| crystal | system | functional | smallest interatomic distance between non-bonded adsorbate C and surface W atoms [Å] | largest C-C bond length change upon adsorption [Å] |
|---|---|---|---|---|
| RuCp2 adsorbed on W(110), with half a layer of O in threefold hollows (2×1) | coverage 0.88 per nm², intact | r2SCAN+rVV10 | 3.29 | 0.010 |